Computed values

Formula; Symmetry; Method; Computed band-gap energy [eV]; observed
tetragonal CuMgBeInTe₄; I-4, No. 82; r2SCAN+rVV10; 1.00; -
cubic silica; Im-3m, No. 229; r2SCAN; 6.27; SiO2 (phase not stated): band gap 9.0 eV (indirect)
cubic zirconium oxysulfide; -; HSE06; 3.54; -
tetragonal Li₄Cu₂SbAsS₈; P-4, No. 81; DD-r2SCANH with spin-orbit coupling; 2.47; -
SrZrN2; R-3m; r2SCAN; 0.63; -
zinc aluminate spinel; Fd-3m, No. 227; evGW0; 7.58; -
monoclinic CsSc₁₀Hf₄Te₂₄; C2/m, No. 12; r2SCAN+rVV10; 0.00; -
triclinic LiCu₅Mg₃Zn₄Al₄Se₁₆; P1, No. 1; DD-r2SCANH with spin-orbit coupling; 1.94; -